crystal & theory & remark & result \\
\hline
the reaction Ti(NH3)Cl4* → Ti(NH3)Cl3* + Cl* on N/Ti-terminated TiN(100) & rev-vdW-DF2 & - & Ti–Cl distance in the transition state, breaking bond 3.67 Å; magnitude of the imaginary vibrational wavenumber at the saddle point, slab kept rigid 63 cm-1; transition-state net Bader charge of the adsorbate -0.95 e; ZPE correction to the forward barrier -0.02 eV \\
reaction of Ti(N(CH$_{3}$)$_{2}$)2Cl$_{2}$* with Al(CH$_{3}$)$_{2}$* to give Ti(N(CH$_{3}$)$_{2}$)2Cl* and Al(CH$_{3}$)$_{2}$Cl* on Al-terminated γ-TiAl(110) & rev-vdW-DF2 & - & Ti–Cl distance in the transition state, breaking bond 3.04 Å; transition-state Cl–Al distance for the bond being formed 2.57 Å; magnitude of the imaginary vibrational wavenumber at the saddle point, slab kept rigid 66 cm-1; transition-state net Bader charge of the adsorbate -2.21 e; ZPE correction to the forward barrier 0.00 eV \\
conversion of Al(N(CH$_{3}$)$_{2}$)2 and TiCl$_{4}$ into Al(N(CH$_{3}$)$_{2}$)2Cl and TiCl$_{3}$ (all adsorbed) on the aluminum-terminated (110) face of Al$_{3}$Ti & rev-vdW-DF2 & - & Ti–Cl distance in the transition state, breaking bond 2.57 Å; transition-state Al–Cl distance for the bond being formed 2.87 Å; magnitude of the imaginary vibrational wavenumber at the saddle point, slab kept rigid 83 cm-1; ZPE correction to the forward barrier 0.00 eV \\
reaction TiCl* → Ti* + Cl* on Si/Ti-terminated C54-TiSi2(131) (axes a < b < c) & rev-vdW-DF2 & - & Ti–Cl distance in the transition state, breaking bond 5.00 Å; magnitude of the imaginary vibrational wavenumber at the saddle point, slab kept rigid 29 cm-1; transition-state net Bader charge of the adsorbate 0.29 e; ZPE correction to the forward barrier -0.01 eV \\
reaction TiCl* → Ti* + Cl* on Si-terminated TiSi(210) (axes b < c < a) & rev-vdW-DF2 & the saddle has no imaginary mode on a rigid slab & Ti–Cl distance in the transition state, breaking bond 3.73 Å; transition-state net Bader charge of the adsorbate 0.10 e; ZPE correction to the forward barrier -0.01 eV \\